Simulation summary

According to HSE06, Zn on Ga's site next to a vacancy of Sb in zinc-blende GaSb (space group F-43m) (in its lowest form at each charge) (remark: not checked against measurements) has a CTL (+2/0) referenced to the valence band edge, cell volume changed hydrostatically by +1.5% of 0.207 eV, a thermodynamic transition level +2/0 above the valence band edge for +2% biaxial strain on (001), in the most stable defect orientation of 0.091 eV and a Fermi level above EV at which the stable charge state changes between +2 and 0, for the lowest-energy defect orientation at +1% strain under uniaxial stress along [110] of 0.103 eV.
According to HSE06, C on O's site next to Sr on Hf's site in HfO2 (space group Pca21) (in its lowest form at each charge) (remark: the supercell may bias an open shell's anisotropy; a charge isn't stable at this strain; not checked against measurements) has a CTL (0/-1) referenced to the valence band edge, cell volume changed hydrostatically by +1.5% of 3.339 eV, a defect level E(0/-1) − Ev, (001) biaxial strain of +2% of 3.262 eV and a Fermi level above EV at which the stable charge state changes between 0 and -1, at +1% strain under uniaxial stress along [100] of 3.353 eV.